DFT-PBEsol predicts that alpha-Co (P6_3/mmc) (uniaxial strain ∥ [1-100]: -0.8%) has a mean ε_trans of 0.235 %.

PET-OMat-S (machine-learned potential) gives PtLi8 (I4/mmm) a single-crystal elastic constant C44 of 13.05 GPa, a ν_VRH of 0.300, a longitudinal wave velocity of the polycrystalline aggregate of 3.516 km/s, a transverse sound velocity vt of the polycrystalline aggregate of 1.880 km/s and an elastic Debye temperature θD of 243.3 K.